DFT results

hybrid DFT (HSE06) predicts that monoclinic Mg4GeSe3S2 (Cm) has an orientationally averaged effective hole mass (harmonic average) of 0.189 mₑ, a frequency of the highest optical mode at Γ in the computed cell of 264.6 cm^-1 and a ΔE_mix vs. I4 Mg4GeS5 and I4 Mg4GeSe5 of 9.908 meV/atom.

r²SCAN+rVV10+SOC predicts that tetragonal MgBeGe2As4 (I-4) has an orientationally averaged effective hole mass (harmonic average) of 0.203 mₑ.

TASK gives orthorhombic Na3Br2Cl (Cmcm) an orientationally averaged effective hole mass (harmonic average) of 1.681 mₑ.

DFT (r2SCAN) gives orthorhombic ordered In0.2Ga0.8P (Imm2) an orientationally averaged effective hole mass (harmonic average) of 0.256 mₑ and a frequency of the highest optical mode at Γ in the computed cell of 382.6 cm^-1.

DFT (PBEsol) gives monoclinic ordered Cs2SiAs0.5P1.5 (Cm) an orientationally averaged effective hole mass (harmonic average) of 0.711 mₑ, a GH of 8.59 GPa, a Young's modulus (Voigt–Reuss–Hill average) of 22.39 GPa, a frequency of the highest optical mode at Γ in the computed cell of 463.7 cm^-1, a ΔE_mix vs. Ibam Cs2SiP2 and Ibam Cs2SiAs2 of 1.131 meV/atom and a Poisson's ratio νH in the Hill approximation of 0.304.

DFT (r2SCAN) gives rhombohedral Ba2SrLa4O9 (R3) (remark: doubtful) an orientationally averaged effective hole mass (harmonic average) of 2.920 mₑ.

DFT (r2SCAN) gives rhombohedral Ag6TeO6 (R-3) an orientationally averaged effective hole mass (harmonic average) of 1.430 mₑ.

DFT (r2SCAN) predicts that Sb3O4I (P4/mmm) has an orientationally averaged effective hole mass (harmonic average) of 0.618 mₑ.

BEEF-vdW predicts that monoclinic LuBiO4 (C2/c) has an orientationally averaged effective hole mass (harmonic average) of 2.894 mₑ.

r²SCAN+D3(BJ)-ATM gives monoclinic Ba4YLu3O10 (C2) (remark: doubtful) an orientationally averaged effective hole mass (harmonic average) of 0.964 mₑ.

DFT (r2SCAN) predicts that tetragonal YGaO2Se (P4mm) (remark: doubtful) has an orientationally averaged effective hole mass (harmonic average) of 0.841 mₑ.

mTASK predicts that rhombohedral ordered In0.2Al0.8Sb0.6As0.4 (R3m) has an orientationally averaged effective hole mass (harmonic average) of 0.256 mₑ.